First-principles data

HCOOH* → HCO* + OH* over Rh(211) precovered with acetylacetonate at 1.7 nm⁻², 1.78 nm² cell, acac: acetylacetonate by harmonic transition-state theory on r2SCAN+rVV10//rev-vdW-DF2 (remark: the same calculation in rev-vdW-DF2 missed its lab check on clean surfaces' barriers; any barrier to entering the layer is left out; the slab's lower magnetic state isn't used) → log10 of the unblocked reaction probability per gas-surface encounter at 300 °C (no blocking by the layer) 0.0
reaction Ru(chd)(CO)3* → Ru(chd)(CO)2* + CO* on Ru(10-15) precovered with 5.9 NH per nm², 1.69 nm² cell, chd: 1,3-cyclohexadiene by harmonic transition-state theory on RPBE//rev-vdW-DF2 (remark: the layer rearranges into a higher form than its reference, and a lower one may exist; the search may have missed a lower arrangement of the layer; may be too fast, as any rise to the separated fragments isn't counted) → log10 of the unblocked reaction probability per gas-surface encounter at 300 °C (no blocking by the layer) -4.9
reaction IrCp(CO)2* → Ir(CO)2* + (Cp)* on Ir(211) precovered with 7.7 O per nm², 1.82 nm² surface supercell by harmonic transition-state theory on RPBE//rev-vdW-DF2 (remark: the barrier may be too high, as the path starts above the reactants' lowest state; no saddle was found on the path; may be too fast, as any rise to the separated fragments isn't counted) → log10 of the unblocked reaction probability per gas-surface encounter at 300 °C (no blocking by the layer) -15.2
reaction MoH2(EtCp)2* → MoH2(cyclo[C(CHCH3)CHCHCHCH])(EtCp)* + H* on Mo(110) precovered with 9.1 O per nm², 1.75 nm² surface supercell by harmonic transition-state theory on optB88-vdW//rev-vdW-DF2 (remark: the same calculation in rev-vdW-DF2 missed its lab check on clean surfaces' barriers; may be too fast, as any rise to the separated fragments isn't counted) → log10 of the unblocked reaction probability per gas-surface encounter at 300 °C (no blocking by the layer) 0.0